Simulation summary

Compound	Space group	Case	Method	Nearest H–Ti separation [Å]	Nearest H–Si separation [Å]	Nearest H–C separation [Å]
titanium silicon carbide	#194	H$_{i}$ center, H in another low-energy site, 3×Ti + 3×Si + 1×C coordination, 2.03 Å away from the nearest ideal Si site	r2SCAN	2.01	2.15	2.22